{"compound": "BaSrZn2O4", "space_group": "Amm2", "method": "HSE06+BSE", "refractive index n at 589 nm with electron-hole interaction": 2.092}
{"compound": "ordered Mg₀.₄Zn₀.₆S₀.₂Se₀.₈", "space_group": "P1", "method": "HSE06+BSE", "refractive index n at 589 nm with electron-hole interaction": 2.645}
{"compound": "Sb₂Ge₂O₇", "space_group": "C2/m", "method": "G0W0+BSE", "refractive index n at 589 nm with electron-hole interaction": 2.252}
{"compound": "Sr4SiGeO8", "space_group": "F222", "method": "HSE06+BSE", "refractive index n at 589 nm with electron-hole interaction": 1.830}
{"compound": "boron nitride", "space_group": "Fmm2", "method": "HSE06+BSE", "refractive index n at 589 nm with electron-hole interaction": 2.139, "observed": "BN (cubic, F-43m): refractive index = 2.12"}
{"compound": "Sb₂ScAlO₆", "space_group": "R3m", "method": "HSE06+BSE", "refractive index n at 589 nm with electron-hole interaction": 2.336}
{"compound": "ordered In₀.₂Al₀.₈N", "space_group": "I4/m", "method": "HSE06+BSE", "refractive index n at 589 nm with electron-hole interaction": 2.438}